Simulation summary

| Compound | Space group | System | Functional | Remark | Result |
|---|---|---|---|---|---|
| α-Ga2O3 | R-3c | Si on Ga's site | DFT (r2SCAN) | - | nearest-neighbour Si–O distance, charge state +1 1.77 angstrom; distance of the Si atom from the lattice site, charge +1 0.11 angstrom |
| Mo(CH3)Cp2Cl adsorbed on Mo(110) | - | - | rev-vdW-DF2 | some starts fell apart, so it may be short-lived | d(Mo–Cl) in the adsorbate 2.68 angstrom |